Computed values

Within r²SCAN+rVV10, a C adatom on Hf(0001) (remark: not checked against measurements; the adatom is metastable, as it's lower once it enters or rearranges the surface; the program warned about an electronic state; the slab's magnetism may be an artefact) is found to have an Eb of the adatom relative to the free atom (negative = bound) of -8.250 eV.
Within r²SCAN-D4/SMD//B3LYP-D4, the aqueous cleavage of the Si-Ge bond of SiH2-Ge on an edge of a ten-atom cage cut from silicon and capped with H, as on a (100) face, with Si elsewhere (a cluster model of SiGe) by water (alt. to lowest path found, associative mechanism, pure H₂O, 3 additional explicit H₂O) (remark: this method missed its lab check; rough, as a constrained structure stands in for a saddle; a structure keeps a stray imaginary mode; ωB97M-V's barriers for Ge and SiGe are far above those from measured etch rates) is found to have a Gibbs energy of activation at 25 °C taken as the largest increase from the reactants or any preceding minimum of 105.5 kJ/mol.
Within rev-vdW-DF2, the reaction ZrF4* + Al* → ZrF3* + AlF* on Al-terminated D023-ZrAl3(110) (remark: the saddle is only one stage's, and another may be higher; DFT didn't follow the whole path) is found to have a breaking Zr-F bond distance at the TS of 3.41 Å, a fluorine-aluminum distance in the activated complex (bond being formed) of 1.69 Å, a magnitude of the TS imaginary frequency with the slab atoms held fixed of 49 1/cm, a net atomic Bader charges summed over the adsorbate in the transition state of -1.59 e and an E_ZPE(TS) − E_ZPE(IS) of 0.00 eV.
A C atom (in C5MoO5; bonded to O and Mo, and to 3 Ni of the surface; one of 3 alike) of reacted Mo(CO)6 (split into C5MoO5 (on Ni) and CO (on Ni)) on bare Ni(111) (coverage 1.20 per nm²) was studied in r²SCAN ΔSCF on r²SCAN+rVV10 geometries (remark: its lab check passed, but had no case like this; other products may be lower), where its C 1s binding energy (referenced to the Fermi level, calibrated to one measured line) equals 285.22 eV.
An O atom (bonded to 2 Ga and 1 Zn; 3.11 Å from the defect) at an O vacancy (charge 0; the missing O was bonded to 2 Ga and 1 Zn; nearest metals Ga at 1.4 Å, Zn at 1.7 Å, Ga at 1.8 Å, Zn at 3.3 Å and Ga at 3.5 Å) in a-GaZnO (Ga:Zn = 2:1) was studied in r2SCAN (remark: not checked against measurements; a learned potential made the glass; with the core hole its sign may differ), where its initial-state oxygen 1s core-electron binding energy minus its mean value in the film without defects equals -0.07 eV and its O 1s binding energy shift without final-state effects, relative to the same atom in the absence of the defect equals -0.17 eV.
The band of the antisymmetric deformation of CH3 bonded to N (mixed with the antisymmetric deformation of CH3 bonded to C; 4 modes per cell) at the reacting site after the step N-H* + Mo(NtBu)2(NMe2)2 → N-Mo(NtBu)2(NMe2)* + HNMe2 on β-Si3N4(0001) with 6.0 NH2 and 6.0 NH per nm² (1.5 nm² cell) was studied in PBEsol (remark: such values missed their lab check in r2SCAN+rVV10; the product may have lower forms), where its intensity-weighted harmonic frequency ΣI_iω_i/ΣI_i equals 1403 1/cm.
Within DD-PBE0 on HSE06 geometries, W_Si in 3C-silicon carbide in F-43m (3C, 0 charge state, spin-1, nearly tetrahedral (Td) symmetry) is found to have a combined contribution of all carbon atoms to the net spin magnetisation of 0.29 electrons, a combined contribution of all silicon atoms to the net spin magnetisation of 0.33 electrons and a combined contribution of all tungsten atoms to the net spin magnetisation of 1.38 electrons.
HfO2, tetragonal, S.G. P42/nmc, cation sites 3.12% Y and 3.12% P (cell and ions relaxed to zero stress, single Hf30YPO64 SQS cell) was studied in HSE06 (remark: the same calculation in r2SCAN+rVV10 missed its lab check; the tetragonal cell is distorted, and is tetragonal only on average; the cell is held, and may deform if free), where its tr(ε^S)/3 (static, relative) equals 35.1, its smallest principal static relative permittivity, strain-clamped equals 21.8, its median principal value of the static relative permittivity tensor, constant strain equals 33.8 and its largest principal static dielectric constant at fixed strain equals 49.8.
O_N in sinoite (disilicon dinitride oxide) (μ_tot(q = -1) = 0 μB, μ_tot(q = -2) = 1 μB, q = -1 in a metastable atomic configuration) was studied in DD-r²SCAN (remark: one charge is never the lowest (negative U)), where its ε(1-/2-) − Ev equals 6.91 eV and its Ec − ε(1-/2-) equals 1.14 eV.
The (Ta_Zr–N_O) defect complex in monoclinic zirconium dioxide in P21/c (charge -1, spin 1/2, on the O site with 4 Zr at a mean 2.21 Å, about C1 symmetry, nucleus: Zr with 6 O at 2.08 to 2.29 Å and 1 N at 2.12 Å, 3.93 Å from the atom with the most spin) was studied in PBEsol on HSE06 geometries (remark: not checked against measurements; the sign means little, as η is near 1), where its quadrupole interaction constant eQV_zz/h for zirconium-91 equals 29.6 MHz.
Within PBE0-D3(BJ) on r²SCAN+rVV10 geometries, the reaction Si-O + H2 → Si-H + H-O of one molecule with one Si-O bond in La2Si2O7 glass (at a 1.61 Å scissile bond chosen as representative, where the attacked silicon has 4 O ligands and the leaving oxygen binds 1 Si and 2 La at 100° and 143° to the bond) (remark: a learned potential made the glass) is found to have a computed band gap at Γ of the host cell before the molecule is added of 6.59 eV and a computed reactant-state energy gap of the cell at the Gamma point (molecule alongside) of 6.61 eV.
polar orthorhombic (Pca21) HfO2 with Se on 1.56% of the anion sites (zero stress, Hf32O63Se supercell, single domain, axis 1 ∥ long axis, axis 3 ∥ P (fluorite reference)) was studied in LDA (remark: not checked against measurements), where its second-order elastic constant C11 equals 416 GPa, its second-order elastic constant C22 equals 399 GPa, its second-order elastic constant C33 equals 384 GPa, its second-order elastic constant C23 equals 139 GPa, its second-order elastic constant C13 equals 130 GPa and its second-order elastic constant C12 equals 175 GPa.
Within HISS, interstitial O in amorphous In-Zn oxide (In:Zn = 1:3) (at a site where it rests at charge 0 as a peroxide ion, with O bonded to Zn at 1.98 Å, Zn at 2.04 Å, Zn at 2.42 Å, and O bonded to Zn at 1.98 Å, Zn at 2.04 Å) (remark: a learned potential made the glass; not checked against measurements, and a related check on crystals missed; one site in one model; includes a lasting rearrangement of the glass) is found to have an Ec − ε(0/2-) of 0.87 eV.
Within r²SCAN+rVV10, the band of the C-C stretch of CH bonded to two C and Ru (the lower in wavenumber of 2 such; one mode per cell) at the reacting site before the step O-Ru(C5H5)* + H2O + H2O → O-Ru(OH)* + CpH + H2O (earlier: RuCp2 binds at O-H and loses Cp as CpH) on (101)-oriented alpha-cristobalite SiO2 with 4.9 Q3 Si-OH surface sites per nm² (1.6 nm² supercell) (remark: not checked against measurements) is found to have an IR intensity per cell with the field normal to the surface of 5.3 km/mol.
Within r²SCAN+rVV10, diamond(111), with one H on each top C atom, after replacing 9.1 H per nm² by F (surface unit cell of 0.88 nm²) (remark: this method missed its lab check on level shifts) is found to have a shift of the vacuum level from the unmodified surface, relative to the potential deep in the slab of 2.59 eV.
Pd_Hf in monoclinic hafnia in P21/c (charge -1, spin 1/2, about C1 symmetry, nucleus: Pd with 6 O at 1.97 to 2.24 Å, part of the defect and with the most spin) was studied in DD-PBE0 on HSE06 geometries (remark: transition-metal guests' couplings missed their lab check; the orbital term is left out, and may be large), where its anisotropic hyperfine parameter b for ¹⁰⁵Pd (A∥ = a + 2b) equals -38.0 MHz.
the dissociation of adsorbed MoBr3 into adsorbed MoBr2 and Br on Mo/Si-terminated tetragonal MoSi2(110) was studied in r²SCAN+rVV10//rev-vdW-DF2 (remark: this method puts whole depositions too far uphill), where its reaction energy at infinite separation of the adsorbed species equals 0.09 eV.
Within harmonic transition-state theory on r²SCAN+rVV10//rev-vdW-DF2, the reaction Rh(MeCp)(chd)* + O* → Rh(cyclo[CH2CHCHCHCHCH])(MeCp)* + OH* on Rh(211) precovered with 7.9 O per nm² (1.78 nm² cell, chd: 1,3-cyclohexadiene) (remark: the same calculation in rev-vdW-DF2 missed its lab check on clean surfaces' barriers; the layer rearranges into a higher form than its reference, and a lower one may exist; an adsorbate's ring lies on the surface, and has nearly left its metal; the slab's lower magnetic state isn't used; may be too fast, as any rise to the separated fragments isn't counted) is found to have a log10 of the forward rate constant in s⁻¹ at 200 °C, per site at unit coverages of 3.6, a log10 of the forward rate constant in s⁻¹ at 300 °C, per site at unit coverages of 5.1 and a log10 of the forward rate constant in s⁻¹ at 400 °C, per site at unit coverages of 6.2.
GaAlAs2 (space group P-4m2) with 12.5% of the Al atoms replaced by Be (1.4×10²¹ cm⁻³) (chemically ordered alloy, periodic neutral impurities, r2SCAN lattice of the undoped host, spin-orbit coupling neglected) was studied in r2SCAN (remark: not checked against measurements), where its energy of the Γ valley above the CBM (undoped) equals 0.074 eV, its change from undoped to doped in the band-edge-referenced energy of the conduction valley at k = 0 equals 0.014 eV, its energy of the conduction-band valley at fractional position 0.94 along the Γ→M line relative to the conduction-band minimum, undoped host equals 0.303 eV and its doped-minus-undoped energy of the conduction valley at 0.94 of the way from Γ to M relative to the conduction band edge equals 0.026 eV.
the reaction MoOCl3* → MoOCl2* + Cl* on Mo(110) precovered with 10.7 O per nm² (1.12 nm² cell) was studied in harmonic transition-state theory on rev-vdW-DF2 (remark: this method missed its lab check on clean surfaces' barriers; the layer has a lower arrangement that the search missed; the layer rearranges into a higher form than its reference, and a lower one may exist; may be too fast, as any rise to the separated fragments isn't counted), where its common logarithm of the reaction probability per surface collision from the gas phase at 300 °C, layer blocking not included equals 0.0.
Within LAK on r²SCAN geometries, an O atom (bonded to 4 Zn; 3.61 Å from the defect) at an O vacancy holding two H (charge 0; as two H on metals; the missing O was bonded to 1 Ga and 3 Zn; nearest metals Ga at 1.6 Å, Zn at 2.1 Å, Zn at 2.2 Å, Zn at 3.0 Å and Zn at 3.5 Å) in amorphous Ga-Zn oxide (Ga:Zn = 1:5) (remark: such values missed their lab check; a learned potential made the glass; includes a lasting rearrangement of the glass; the sign means little, as η is near 1) is found to have a C_Q(¹⁷O) of -1.36 MHz.
the fifth intermediate in the aqueous cleavage of the Si-N bond of Si(NH2)3-NHBH2 (a cluster model of SiBN) by water (helped by H3PO4) (3 further explicit waters, etchant at 1 mol/L, associative path; at this point: adduct) was studied in B3LYP-D4/C-PCM, where its distance between the central Si and the leaving N equals 2.147 Å.
Hf(CH3)2(NH3)Cp2 adsorbed on Hf/N-terminated HfN(100) was studied in rev-vdW-DF2 (remark: an adsorbate's ring lies on the surface, and has nearly left its metal), where its closest Hf(ads)–N(surf) contact equals 2.15 Å, its d_min(Hf_ads-Hf_surf) equals 3.08 Å, its closest C(ads)–Hf(surf) contact equals 2.35 Å, its closest H(ads)–Hf(surf) contact equals 2.31 Å, its max. Hf-C bond length (adsorbate) equals 2.62 Å and its longest C–C bond in the adsorbed species equals 1.50 Å.
Within r²SCAN on r²SCAN+rVV10 geometries, the reaction In-O + H2S → In-SH + H-O of one molecule with one In-O bond in amorphous InGaZnO4 (at one 2.19 Å bond picked as typical, with the attacked In bonded to 6 O, and the leaving O to 4 In at angles of 108°, 112° and 139° to the bond) (remark: the same calculation in r2SCAN+rVV10 missed its lab check on reaction energies; a learned potential made the glass; other bonds change too; the search is unsure in glasses with a metal; the attacked bond doesn't fully break) is found to have a net reaction energy E_rxn (reference: molecule in vacuum and empty glass matrix, negative values favorable) of 2.57 eV.